ScCu3Al2 (P63/mmc)
functional: r²SCAN
rms group velocity of electrons at the Fermi energy: 6.89 10⁵ m/s
plasma frequency for light polarized along a: 5.46 eV
ω$_{p}$,b: 5.46 eV
c-axis plasma frequency: 2.75 eV

GaVCo$_{2}$ (Fm$\bar{3}$m, no. 225)
functional: r²SCAN
rms group velocity of electrons at the Fermi energy: 3.59 10⁵ m/s
plasma frequency for light polarized along a: 2.81 eV
ω$_{p}$,b: 2.81 eV
c-axis plasma frequency: 2.81 eV

Al$_{4}$FeTh (Pmma, no. 51)
functional: r²SCAN
rms group velocity of electrons at the Fermi energy: 3.10 10⁵ m/s
plasma frequency for light polarized along a: 1.83 eV
ω$_{p}$,b: 1.44 eV
c-axis plasma frequency: 2.06 eV

Al$_{2}$BaSi$_{2}$ (I4/mmm, no. 139)
functional: r²SCAN
rms group velocity of electrons at the Fermi energy: 6.33 10⁵ m/s
plasma frequency for light polarized along a: 3.00 eV
ω$_{p}$,b: 3.00 eV
c-axis plasma frequency: 2.76 eV

L12 Rh$_{3}$Ti
functional: r²SCAN
rms group velocity of electrons at the Fermi energy: 4.92 10⁵ m/s
plasma frequency for light polarized along a: 6.09 eV
ω$_{p}$,b: 6.09 eV
c-axis plasma frequency: 6.09 eV

Y5MgAl3 (P63/mcm)
functional: r²SCAN
rms group velocity of electrons at the Fermi energy: 2.44 10⁵ m/s
plasma frequency for light polarized along a: 1.81 eV
ω$_{p}$,b: 1.81 eV
c-axis plasma frequency: 2.75 eV

CoZrGe (Pnma, no. 62)
functional: r²SCAN
rms group velocity of electrons at the Fermi energy: 2.18 10⁵ m/s
plasma frequency for light polarized along a: 2.06 eV
ω$_{p}$,b: 2.54 eV
c-axis plasma frequency: 2.33 eV

FeGaAl (Pmmm)
functional: r²SCAN
rms group velocity of electrons at the Fermi energy: 5.17 10⁵ m/s
plasma frequency for light polarized along a: 1.32 eV
ω$_{p}$,b: 2.08 eV
c-axis plasma frequency: 2.16 eV

Al$_{4}$Ag$_{5}$ (P$\bar{1}$, no. 2)
functional: r²SCAN
rms group velocity of electrons at the Fermi energy: 10.75 10⁵ m/s
plasma frequency for light polarized along a: 5.79 eV
ω$_{p}$,b: 5.70 eV
c-axis plasma frequency: 6.28 eV

Al$_{8}$Co$_{2}$Fe (Immm, no. 71)
functional: r²SCAN
rms group velocity of electrons at the Fermi energy: 4.69 10⁵ m/s
plasma frequency for light polarized along a: 3.75 eV
ω$_{p}$,b: 2.19 eV
c-axis plasma frequency: 2.13 eV

Pt$_{4}$Co$_{5}$ (I4/mmm, no. 139)
functional: r²SCAN
rms group velocity of electrons at the Fermi energy: 4.48 10⁵ m/s
plasma frequency for light polarized along a: 5.41 eV
ω$_{p}$,b: 5.41 eV
c-axis plasma frequency: 5.82 eV

Al$_{3}$CoLu$_{2}$ (P6$_{3}$/mmc, no. 194)
functional: r²SCAN
rms group velocity of electrons at the Fermi energy: 3.07 10⁵ m/s
plasma frequency for light polarized along a: 2.43 eV
ω$_{p}$,b: 2.43 eV
c-axis plasma frequency: 2.36 eV